When zirconium monoarsenide (P63/mmc) (initial structure: NiAs type) is calculated with PBEsol, the in-plane ρλ product is 19.51 10⁻¹⁶ Ω m², the ρ × λ parallel to the c axis is 10.64 10⁻¹⁶ Ω m² and the energy difference ΔE with respect to the P63/mmc phase is 79.46 meV atom⁻¹.

When TaMo2WN2 (P4mm) is calculated with HSE06, the D(E) averaged from about 0.4 eV below to about 0.4 eV above EF is 0.276 states/eV per atom.

We ran PET-MAD-S 1.6 (machine-learned potential) on Ga6PSb5 (P3m1) and found that its V/N is 27.4 A^3/atom.

When AgCu2AsO4 (Pmn21) is calculated with r2SCAN (remark: without LO-TO splitting), the highest Γ-point phonon frequency is 808 cm-1.

We ran r2SCAN on magnesium metastannate (P21/m) (under uniaxial strain of -0.8% in the [010] direction) and found that its calculated band gap is 3.13 eV. In experiments on MgSnO3 (phase not stated), the optical gap is 3.38 eV (film, direct allowed, spray-deposited from 1:1 Mg:Sn solution, annealed at 500 C, Tauc plot).

When Na2BaSnCl6 (R3) is calculated with B3LYP+SOC, the calculated direct gap Eg,dir is 5.132 eV, the shear modulus (VRH average) is 7.26 GPa, the Young's modulus (Voigt–Reuss–Hill average) is 19.03 GPa, the stiffness matrix element C11 is 28.13 GPa, the stiffness matrix element C12 is 14.77 GPa and the stiffness matrix element C13 is 11.80 GPa.

When TiNb2Cr (P4/mmm) is calculated with PBEsol (remark: doubtful: the cell is unstable against strain in DFT), the stiffness matrix element C11 is 260.2 GPa, the stiffness matrix element C12 is 135.4 GPa, the stiffness matrix element C13 is 134.1 GPa, the stiffness matrix element C33 is 215.9 GPa and the stiffness matrix element C44 is -20.87 GPa.

When Ta3Nb3As3Sb2P (C2) (P = 6 GPa) is calculated with r2SCAN, the unit cell dimension a is 4.948 angstrom, the lattice parameter b is 11.70 angstrom, the unit-cell parameter c is 7.780 angstrom, the calculated density is 10.25 g cm⁻³, the mean NN distance is 2.585 angstrom and the minimum first-shell distance around Nb is 2.571 angstrom.